## F⁻-induced Si–Ge bond scission in the SiGe model cluster Si(SiH3)2(OH)-GeH3 in water, 3 further explicit waters, etchant at 1 mol/L, associative path
LC-ωPBE-D3(BJ)/SMD//B3LYP-D4 results
remark: this method missed its lab check; no saddle was found, so a constrained structure stands in for it
Gibbs free energy change ΔG on going from the separated reactants to the second TS (Si–Ge scission) at 25 °C: 45.4 kJ/mol